{"formula": "La2Ni2In", "sg": "P4/mbm", "case": "(100) surface, 3.8 Å film", "xc": "r2SCAN", "E_surf [J/m^2]": 1.01}
{"formula": "Co2AsTe2", "sg": "P63/mmc", "case": "sheet, 4 layers", "xc": "r²SCAN+rVV10", "E_vac − EF [eV]": 4.83}
{"formula": "BaCuSe3Y", "sg": "P21/m", "xc": "HSE06", "calculated VBM–CBM gap [eV]": 1.57}
{"formula": "(100)-oriented La2MgY surface", "sg": "I-4m2", "case": "film thickness 4.9 Å", "xc": "r2SCAN", "density of states N(E) averaged over approximately EF ± 0.2 eV [states/eV per atom]": 1.441}
{"formula": "C5NbZr5", "sg": "C2/m", "case": "Mo substitutional on Zr (site 1 of 3), sublattice concentration 1/15", "xc": "PET-OMAD-S (machine-learned potential)", "energy of substitution [eV]": 1.08}
{"formula": "(001)-oriented CaInNSr surface", "sg": "Cmcm", "case": "film thickness 4.9 Å", "xc": "r2SCAN", "E_surf [J/m^2]": 0.62}
{"formula": "(11-20)-oriented N2ScTa surface", "sg": "P63/mmc", "case": "film thickness 7.6 Å", "xc": "r2SCAN", "density of states N(E) averaged over approximately EF ± 0.2 eV [states/eV per atom]": 0.313}
{"formula": "(100)-oriented Ga2S4Sb surface", "sg": "I4/m", "case": "film thickness 7.2 Å", "xc": "PBEsol", "E_vac − EF [eV]": 5.45}